Ru(C₂H₅)(a) → Ru(C₂H₄)(a) + H(a) on the Ru(101̄1) facet by rev-vdW-DF2 (remark: this method missed its lab check; the barrier may be too low, as DFT didn't follow the whole path) -> Ea from the adsorbed reactant 0.28 eV